First-principles data

ordered Hf0.5Zr0.5O2 (space group Pc), Ga–Mg complex (Ga_Hf–Mg_Hf), ordered alloy structure by HSE06 (remark: the host may rearrange around Ga_Hf–Mg_Hf(-1)) -> metastable (-/2-) thermodynamic transition level above the valence band edge 1.79 eV, metastable (-/2-) thermodynamic transition level below the conduction band edge 3.79 eV
As2SeS2 (space group P2_1/c), (101) facet, outermost layer half a plane of As2S2, subsurface AsSeS, from the bulk band edges by r2SCAN+rVV10 -> ionisation energy 5.60 eV
zinc-blende CdTe (space group F-43m), Na on Cd's site next to Na on Cd's site by HSE06 (remark: a lower state of Na_Cd–Na_Cd(0) may be missing) -> (0/2-) thermodynamic transition level above the valence band edge 0.61 eV, (0/2-) thermodynamic transition level below the conduction band edge 0.90 eV
AlAs, H hopping between interstitial positions, q=-1 by HSE06 -> migration barrier in all three dimensions 1.30 eV